DFT results

crystal & symmetry & case & theory & D(E) averaged from about 0.2 eV below to about 0.2 eV above E$_F$ [states/eV per atom] \\
\hline
Ba$_2$As & I4/mmm & (100) slab, 4.9 Å film & HSE06 & 1.071 \\
L12 ZrPt$_3$ & - & (111) slab, 4.6 Å film & TASK & 0.809 \\